r2SCAN gives Sr3PtZn (space group P2_1/m) a total DOS at the Fermi energy calculated with SOC of 0.81 per eV per atom.

r2SCAN gives Yb2OsB6 (space group Pbam) a total DOS at the Fermi energy calculated with SOC of 0.95 per eV per atom.

r2SCAN+rVV10 predicts that Y6PtTe3Se2 (space group C2/m) has a total DOS at the Fermi energy calculated with SOC of 0.44 per eV per atom.

r2SCAN gives K2AcRu2O7 (space group I4/mmm) a total DOS at the Fermi energy calculated with SOC of 0.11 per eV per atom.

r2SCAN predicts that Zr5FeBi3 (space group P-62m) has a total DOS at the Fermi energy calculated with SOC of 0.53 per eV per atom.

r2SCAN predicts that Pt2HfSi (space group Cmcm) has a total DOS at the Fermi energy calculated with SOC of 0.33 per eV per atom and a cohesion energy calculated with SO coupling of 6.32 eV atom⁻¹.

r2SCAN gives Ba2Ir2ZnSn3 (space group Cm) a total DOS at the Fermi energy calculated with SOC of 0.44 per eV per atom.

r2SCAN+rVV10 predicts that Ca6Sn2NSe (space group Fm-3m) has a total DOS at the Fermi energy calculated with SOC of 0.54 per eV per atom.

r2SCAN predicts that Y3Sc3IrGe2 (space group Amm2) has a total DOS at the Fermi energy calculated with SOC of 0.49 per eV per atom.

r2SCAN predicts that Sc6SnSb2Se3 (space group C2/m) has a total DOS at the Fermi energy calculated with SOC of 0.37 per eV per atom.

r2SCAN+rVV10 gives Ce5AmP6 (space group C2/m) a total DOS at the Fermi energy calculated with SOC of 1.78 per eV per atom.

r2SCAN gives La5Sn3Se (space group P63/mcm) a total DOS at the Fermi energy calculated with SOC of 0.47 per eV per atom.

r2SCAN predicts that Y3RhPt2InGe2 (space group Amm2) has a total DOS at the Fermi energy calculated with SOC of 0.43 per eV per atom.

r2SCAN+rVV10 predicts that Ta2MoSe4S2 (space group P3m1) has a total DOS at the Fermi energy calculated with SOC of 0.32 per eV per atom.

r2SCAN predicts that Ba2Mg12Pt7 (space group P-6) has a total DOS at the Fermi energy calculated with SOC of 0.35 per eV per atom.

r2SCAN predicts that Cr2MnIrN (space group Pmm2) has a total DOS at the Fermi energy calculated with SOC of 0.79 per eV per atom and a cohesion energy calculated with SO coupling of 4.68 eV atom⁻¹.